DFT results

Q: What does PBEsol give for the (100) surface of V2Al5 [P4/mbm] (13.4 Å film)?
A: The surface energy σ is 2.13 J m⁻².

Task: estimate the PET-OMat-S (machine-learned potential) result for the (0 0 1) facet of rock-salt scandium nitride (film thickness 6.7 Å).
Answer: surface energy σ 1.17 J m⁻²

Q: What does optB88-vdW give for the (11-20) surface of α-GeTe [R3m] (12.5 Å film) (remark: doubtful: it includes the strain energy of another functional's geometry)?
A: The surface energy σ is 0.34 J m⁻².

Q: What does PBE give for the (100) surface of Ga4AlAs5 [Imm2] (6.0 Å film) (remark: doubtful: it includes the strain energy of another functional's geometry)?
A: The surface energy σ is 0.63 J m⁻².

Q: What does LDA give for the (112̄0) facet of GaAl₂As₃ [P3m1, #156] (film thickness 8.0 Å) (remark: doubtful: it includes the strain energy of another functional's geometry)?
A: The surface energy σ is 0.85 J m⁻².

Task: estimate the PBEsol+D3 result for the (112̄0) facet of Cd₂SSe [P3m1, #156] (film thickness 8.4 Å) (remark: doubtful: it includes the strain energy of another functional's geometry).
Answer: surface energy σ 0.49 J m⁻²

Q: What does WC give for the (1 0 0) facet of stishovite (silica) [P4₂/mnm, #136] (film thickness 6.3 Å) (remark: doubtful: it includes the strain energy of another functional's geometry)?
A: The surface energy σ is 1.44 J m⁻².
In the lab, SiO2 (amorphous) shows a mean surface energy of 0.26 J/m² (296 K, total surface energy (enthalpy), heat of solution).

Q: What does PET-OMat-S (machine-learned potential) give for the (11-20) surface of Ge3C [P3m1] (9.0 Å film)?
A: The surface energy σ is 0.36 J m⁻².

Task: estimate the PBEsol result for the (112̄0) facet of B₂NP [R3m, #160] (film thickness 8.6 Å) (remark: doubtful: it includes the strain energy of another functional's geometry).
Answer: surface energy σ 0.63 J m⁻²

Task: estimate the PBE result for the (001) surface of ZrGeO4 [I41/a] (5.3 Å film).
Answer: surface energy σ 0.82 J m⁻²

Q: What does PBEsol give for the (1 0 0) facet of C49 hafnium disilicide (film thickness 9.1 Å)?
A: The surface energy σ is 2.14 J m⁻².

Q: What does LDA give for the (100) surface of GaAlN2 [Pmn21] (6.3 Å film) (remark: doubtful: it includes the strain energy of another functional's geometry)?
A: The surface energy σ is 2.25 J m⁻².

Q: What does LDA give for the (11-20) surface of TiP-type ZrAs [P63/mmc] (5.7 Å film) (remark: doubtful: it includes the strain energy of another functional's geometry)?
A: The surface energy σ is 1.77 J m⁻².

Task: estimate the PBE result for the (0 0 1) facet of rock-salt zirconium carbide [Fm3̄m, #225] (film thickness 4.7 Å).
Answer: surface energy σ 1.66 J m⁻²
Measurements on ZrC (Fm-3m) find a mean surface energy of 0.9 J/m².

Task: estimate the PET-OMat-S (machine-learned potential) result for the (112̄0) facet of L11 PtPd (film thickness 8.4 Å).
Answer: surface energy σ 1.81 J m⁻²

Task: estimate the MEAM (force field) result for the (112̄0) facet of MnFeCo [P3m1, #156] (film thickness 3.6 Å).
Answer: surface energy σ 2.00 J m⁻²

Q: What does PET-OMAD-S (machine-learned potential) give for the (0 0 1) facet of face-centered cubic silver (film thickness 16.0 Å)?
A: The surface energy σ is 1.16 J m⁻².
As measured, Ag (Fm-3m) has a mean surface energy of 1.13 J/m².

Task: estimate the MACE-MPA-0 (machine-learned potential) result for the (10-10) surface of PdSe [P63/mmc] (13.3 Å film).
Answer: surface energy σ 0.37 J m⁻²

Task: estimate the WC result for the (0 1 0) facet of Ti₂GeSi₃ [P2/c, #13] (film thickness 8.3 Å) (remark: doubtful: it includes the strain energy of another functional's geometry).
Answer: surface energy σ 1.65 J m⁻²

Task: estimate the PBEsol result for the (1 0 0) facet of ZrTiGe₂Si₂ [C2, #5] (film thickness 4.4 Å).
Answer: surface energy σ 1.49 J m⁻²

Q: What does PBEsol give for the (1 1 0) facet of RuNiAl₂ [P4/mmm, #123] (film thickness 12.6 Å)?
A: The surface energy σ is 2.21 J m⁻².

Task: estimate the PBE result for the (100) surface of SnGeO4 [Pmn21] (9.3 Å film).
Answer: surface energy σ 1.48 J m⁻²

Task: estimate the PBE result for the (112̄0) facet of δ-tungsten mononitride (film thickness 10.0 Å) (remark: doubtful: it includes the strain energy of another functional's geometry).
Answer: surface energy σ 1.64 J m⁻²

Task: estimate the PET-OMAD-S (machine-learned potential) result for the (10-10) surface of wurtzite ZnSe [P63mc] (14.0 Å film).
Answer: surface energy σ 0.35 J m⁻²
In the lab, ZnSe (F-43m) shows a surface energy of 0.6 J/m² ((110) face, fracture energy, fracture experiments).